Calculated properties

Within DFT-r2SCAN, Co50Fe21Zr17Nb12 metallic glass (at.%) (remark: a learned potential made the glass) is found to have a cv (harmonic, 100 K) of 0.224 J/g·K, a cv (harmonic, 150 K) of 0.288 J/g·K, a cv (harmonic, 200 K) of 0.319 J/g·K, a cv (harmonic, 250 K) of 0.335 J/g·K, a cv (harmonic, 300 K) of 0.344 J/g·K and a cv (harmonic, 400 K) of 0.354 J/g·K.

Within r2SCAN+rVV10, a-Ge34Sb19Te47 (at.%) (remark: a learned potential made the glass) is found to have a cv (harmonic, 500 K) of 0.229 J/g·K and a cv (harmonic, 600 K) of 0.230 J/g·K.

Cu22.5Nb22.5Ti22.5Zr22.5Co10 metallic glass (at.%) was studied in DFT-r2SCAN (remark: a learned potential made the glass), where its cv (harmonic, 500 K) equals 0.338 J/g·K and its cv (harmonic, 600 K) equals 0.340 J/g·K.

Within DFT-r2SCAN, Fe39Co31Si10B20 metallic glass (at.%) (remark: a learned potential made the glass) is found to have a cv (harmonic, 500 K) of 0.521 J/g·K and a cv (harmonic, 600 K) of 0.532 J/g·K.

Within r2SCAN+rVV10, a-In5Ge23Te72 (at.%) (remark: a learned potential made the glass) is found to have a cv (harmonic, 100 K) of 0.176 J/g·K, a cv (harmonic, 150 K) of 0.196 J/g·K, a cv (harmonic, 200 K) of 0.205 J/g·K, a cv (harmonic, 250 K) of 0.210 J/g·K, a cv (harmonic, 300 K) of 0.212 J/g·K and a cv (harmonic, 400 K) of 0.215 J/g·K.

Within r2SCAN+rVV10, a-Ge15As16Te69 (at.%) (remark: a learned potential made the glass) is found to have a cv (harmonic, 100 K) of 0.179 J/g·K, a cv (harmonic, 150 K) of 0.201 J/g·K, a cv (harmonic, 200 K) of 0.210 J/g·K, a cv (harmonic, 250 K) of 0.215 J/g·K, a cv (harmonic, 300 K) of 0.218 J/g·K and a cv (harmonic, 400 K) of 0.221 J/g·K.

Fe60Y8B32 metallic glass (at.%) was studied in DFT-r2SCAN (remark: a learned potential made the glass), where its cv (harmonic, 100 K) equals 0.225 J/g·K, its cv (harmonic, 150 K) equals 0.326 J/g·K, its cv (harmonic, 200 K) equals 0.393 J/g·K, its cv (harmonic, 250 K) equals 0.437 J/g·K, its cv (harmonic, 300 K) equals 0.468 J/g·K and its cv (harmonic, 400 K) equals 0.504 J/g·K.

Within r2SCAN+rVV10, a-Si58N15O10H17 (at.%, density 2.235 g/cm³) (remark: a learned potential made the glass) is found to have a cv (harmonic, 500 K) of 0.983 J/g·K and a cv (harmonic, 600 K) of 1.04 J/g·K.

Within r2SCAN+rVV10, a-(ZrO2)0.529(TiO2)0.413(La2O3)0.058 (remark: a learned potential made the glass) is found to have a cv (harmonic, 100 K) of 0.192 J/g·K, a cv (harmonic, 150 K) of 0.303 J/g·K, a cv (harmonic, 200 K) of 0.390 J/g·K, a cv (harmonic, 250 K) of 0.454 J/g·K, a cv (harmonic, 300 K) of 0.500 J/g·K and a cv (harmonic, 400 K) of 0.559 J/g·K.

Within r2SCAN+rVV10, a-Si38C62 (at.%, density 2.324 g/cm³) (remark: a learned potential made the glass) is found to have a cv (harmonic, 100 K) of 0.192 J/g·K, a cv (harmonic, 150 K) of 0.367 J/g·K, a cv (harmonic, 200 K) of 0.529 J/g·K, a cv (harmonic, 250 K) of 0.668 J/g·K, a cv (harmonic, 300 K) of 0.782 J/g·K and a cv (harmonic, 400 K) of 0.951 J/g·K.

amorphous B70Na30 oxide was studied in r2SCAN+rVV10 (remark: a learned potential made the glass), where its cv (harmonic, 100 K) equals 0.393 J/g·K, its cv (harmonic, 150 K) equals 0.559 J/g·K, its cv (harmonic, 200 K) equals 0.699 J/g·K, its cv (harmonic, 250 K) equals 0.821 J/g·K, its cv (harmonic, 300 K) equals 0.927 J/g·K and its cv (harmonic, 400 K) equals 1.10 J/g·K.

a-Hf0.72Si0.28O0.8N0.8 was studied in r2SCAN+rVV10 (remark: a learned potential made the glass), where its cv (harmonic, 100 K) equals 0.117 J/g·K, its cv (harmonic, 150 K) equals 0.172 J/g·K, its cv (harmonic, 200 K) equals 0.218 J/g·K, its cv (harmonic, 250 K) equals 0.255 J/g·K, its cv (harmonic, 300 K) equals 0.284 J/g·K and its cv (harmonic, 400 K) equals 0.323 J/g·K.

amorphous Si81Mg19 oxynitride with 9% N was studied in r2SCAN+rVV10 (remark: a learned potential made the glass), where its cv (harmonic, 100 K) equals 0.260 J/g·K, its cv (harmonic, 150 K) equals 0.419 J/g·K, its cv (harmonic, 200 K) equals 0.553 J/g·K, its cv (harmonic, 250 K) equals 0.664 J/g·K, its cv (harmonic, 300 K) equals 0.756 J/g·K and its cv (harmonic, 400 K) equals 0.894 J/g·K.

Within r2SCAN+rVV10, amorphous Hf50Si29La21 oxide (remark: a learned potential made the glass) is found to have a cv (harmonic, 100 K) of 0.143 J/g·K, a cv (harmonic, 150 K) of 0.210 J/g·K, a cv (harmonic, 200 K) of 0.262 J/g·K, a cv (harmonic, 250 K) of 0.302 J/g·K, a cv (harmonic, 300 K) of 0.333 J/g·K and a cv (harmonic, 400 K) of 0.374 J/g·K.

a-(TiO2)0.802(Bi2O3)0.198 was studied in r2SCAN+rVV10 (remark: a learned potential made the glass), where its cv (harmonic, 500 K) equals 0.483 J/g·K and its cv (harmonic, 600 K) equals 0.499 J/g·K.

amorphous Bi50La50 oxide was studied in r2SCAN+rVV10 (remark: a learned potential made the glass), where its cv (harmonic, 100 K) equals 0.149 J/g·K, its cv (harmonic, 150 K) equals 0.199 J/g·K, its cv (harmonic, 200 K) equals 0.232 J/g·K, its cv (harmonic, 250 K) equals 0.255 J/g·K, its cv (harmonic, 300 K) equals 0.269 J/g·K and its cv (harmonic, 400 K) equals 0.287 J/g·K.